DFT results

compound; case; method; remark; result
near-interfacial V_O defect with one N atom added, a-HfO2 on a-InGa3Zn2O8; 0.7 Å into the a-InGa3Zn2O8 from interface 1; HSE06; "one site in one model; a nearby site is lower; a lower state of another sort isn't counted; a lower structure may be missing; includes a wider rearrangement of the stack; not checked against measurements"; "dissociation energy for release of a free N atom, defect charge q = +2 in both initial and final states 3.19 eV; N binding energy with EF at the valence band edge of a-InGa3Zn2O8 (free-atom reference, positive = bound) 7.67 eV; energy released on binding a free N atom, with the Fermi level at mid-gap of amorphous InGa3Zn2O8 4.81 eV"
decomposition of chemisorbed or physisorbed CH3CHCH to surface-bound CH3CCH and H on Al/Rh-terminated RhAl(110); -; r2SCAN+rVV10//rev-vdW-DF2; not checked against measurements; ΔE_rxn (species adsorbed separately) -0.56 eV
the gas-phase ion-pair formation e⁻ + SiCl2(OMe) → SiCl(OMe)⁺ + Cl⁻ + e⁻; -; CCSD(T)//ωB97X-D3(BJ); not checked against measurements; thermodynamic threshold (T = 0 K) 8.26 eV
bare Ru(0001); band of the up-and-down vibration of H bonded to three Ru (one mode per cell) at the reacting site before the step Br* + H* → HBr (earlier: HBr dissociates at a bond to H), 1.0 nm² cell; GGA-PBEsol; such values missed their lab check in r2SCAN+rVV10; harmonic wavenumber 1144 1/cm
gas-phase dissociative ionization e⁻ + ZnH(OtBu) → Zn(OtBu)⁺ + H + 2 e⁻; -; r2SCAN-D4//ωB97X-D3(BJ); not checked against measurements; thermodynamic threshold (T = 0 K) 11.39 eV
isolated neutral He–Ru atom pair; lowest-energy state found, ratio of the interatomic potential to the unscreened nuclear repulsion; scalar-relativistic r2SCAN; not checked against measurements; "Coulomb screening function at an internuclear distance of 1.3 Å 0.00374; Coulomb screening function at an internuclear distance of 1.4 Å 0.00265; Coulomb screening function at an internuclear distance of 1.5 Å 0.00202; Coulomb screening function at an internuclear distance of 1.6 Å 0.00171; Coulomb screening function at an internuclear distance of 1.8 Å 0.00111; Coulomb screening function at an internuclear distance of 2 Å 0.000715"
third transition state in the aqueous cleavage of the Si-O bond of SiF3-OSO2OH (a cluster model of SiO2 in sulfuric acid) by water; "3 further explicit waters, in pure water, associative path; at this point: Si-O breaks"; ωB97M-V/SMD//B3LYP-D4; -; "Wiberg index of the scissile Si–O bond to the leaving group 0.26; net atomic charge of the silicon centre from intrinsic atomic orbitals 2.05 e; partial charge on the leaving oxygen from intrinsic atomic orbital analysis -0.96 e"
(111) surface of silicon with one F atop every top-layer Si atom; etch step (*Si)3Si• + CHF3(g) → (*Si)3SiF + CHF2(g) (the dangling bond taking F from CHF3), surface area of 1.15 nm² per cell; transition-state theory on RPBE//r2SCAN+rVV10; "r2SCAN+rVV10 missed its lab check on barriers; semilocal DFT tends to lower or remove radicals' barriers"; "log10(rate/s⁻¹) per free site, from the gas at 1 Torr and 25 °C -13.1; log10(rate/s⁻¹) per free site, from the gas at 1 Torr and 250 °C -6.2; log10(rate/s⁻¹) per free site, from the gas at 1 Torr and 600 °C -2.3"